formula	space group	case	theory	remark	result	lab value
Bi3Hg3SeTe5	#8	-	PET-OMAD-S (machine-learned potential)	without LO-TO splitting	highest phonon wavenumber at q = 0 (without LO–TO splitting) 118 cm⁻¹	-
Mo2Se6Ti	#156	[1-100]–[11-20] shear strain: +3.6%	r2SCAN+D3(BJ)	-	N(E) within ~0.2 eV of E_F 0.142 states/eV per atom; strain energy E_s 4.802 meV atom⁻¹; shear stress 2.080 GPa	-
B1 NZr	-	-	DFT (r2SCAN)	-	crystallographic density D_x 7.238 g cm⁻³; mean distance to the closest neighbouring atom 2.294 Å; cell parameter a 4.588 Å; avg. NN distance at the Zr site (6 neighbors) 2.294 Å	density 7.349 g/cm³ (NaCl type, X-ray density), a = 4.56 Å (cubic, 298 K)
Ba2O5V2	#123	-	SCAN	-	computed band-gap energy 0.00 eV	-
B2 CoFe	#221	under biaxial strain of +1.5% in the (110) plane	PET-OMat-S (machine-learned potential)	-	strain energy E_s 5.304 meV atom⁻¹; average in-plane stress (tensile positive) 4.838 GPa	-
scheelite F4LiLu	-	-	DFT (r2SCAN)	-	cell volume per atom 11.5 Å3/atom	-
Y3FeMg5	P-62m	-	DFT (PBEsol)	not the ground state	ΔE_f 0.08 eV/atom	-
CuIr3Zn4	#63	-	DFT (r2SCAN)	-	N(E) within ~0.4 eV of E_F 0.400 states/eV per atom; ΔE relative to the I4/mmm configuration -11.48 meV atom⁻¹	-